Fe3Al4Si [P4/mmm] | r²SCAN | average volume per atom: 11.9 Å³/atom
MgHf<sub>2</sub>ZrN<sub>4</sub> [P4/mmm, tetragonal] | r²SCAN | G: 186 GPa | elastic modulus: 449 GPa
Hf<sub>2</sub>TeSe<sub>2</sub>S [P2/m, monoclinic], temperature: 300, bands: hse06, doping: 20 | Boltzmann transport in two models of scattering (r2SCAN's bands fitted to HSE06's, with spin-orbit coupling) | two-signed S(300 K): 364 uV/K
TiSn<sub>5</sub>O<sub>12</sub> [P-42<sub>1</sub>m, tetragonal], (110) slab | r²SCAN | ionization potential: 7.81 eV
GaAlO<sub>3</sub> [R32, rhombohedral] | Boltzmann equation in r2SCAN | r2SCAN BTE coherent share of κ<sub>lat</sub> at 300 K: 3.00 % | κ<sub>ph</sub> anisotropy ratio (max/min, 300 K, r2SCAN-BTE): 1.10 | r2SCAN phonon thermal conductivity κ<sub>ph</sub> in the direction of poorest heat conduction at 300 K: 14.3 W/m-K | mean relative phonon linewidth at 300 K (BTE, r2SCAN): 1.30 % | isotropic average of the lattice thermal conductivity tensor at 300 K (Boltzmann transport, r2SCAN meta-GGA): 14.76 W/m-K
Mg<sub>5</sub>In<sub>2</sub>Ga [I4/mcm, tetragonal], (101) slab | r²SCAN | work function Φ: 3.84 eV
BaSnSb<sub>2</sub> [I-42d, tetragonal] | r2SCAN+rVV10 | D<sub>calc</sub>: 5.53 g/cc | energy above the lowest-energy combination of other phases: 117 meV per atom | cohesive energy (E<sub>coh</sub>): 3.36 eV atom⁻¹ | DOS at the Fermi level: 0.06 per eV per atom
TaNb<sub>5</sub>InSn [Pmm2, orthorhombic] | r²SCAN | G: 31 GPa | elastic modulus: 87 GPa
MgSi<sub>8</sub>C<sub>8</sub> [P-6m2, hexagonal], (0001) slab | GGA-PBEsol | surface energy: 2.78 J/m^2
TaAu2 [P6/mmm], (10-11) surface | r2SCAN+rVV10 | work function Φ: 4.85 eV
Zr<sub>2</sub>H<sub>3</sub>Se [P-3m1, trigonal] | linear response in r2SCAN | electron-phonon coupling constant λ (r2SCAN): 0.34
AgCu<sub>2</sub>PSe<sub>4</sub> [Pmn2<sub>1</sub>, orthorhombic] | r²SCAN | average volume per atom: 21.8 Å³/atom
Cu<sub>9</sub>Be<sub>5</sub>AuSi<sub>5</sub>S<sub>20</sub> [I-4, tetragonal] | r²SCAN | bulk elastic modulus: 93 GPa
NaIn<sub>5</sub>Te<sub>6</sub> [P-3m1, trigonal] | r2SCAN+rVV10 | average volume per atom: 29.6 Å³/atom
K2Hf3O6(O2) [P21/m], (001) surface | r²SCAN | ionization potential: 3.20 eV
LiAlC [Pnma, orthorhombic] | r²SCAN | net magnetization: 0.00 μ_B/atom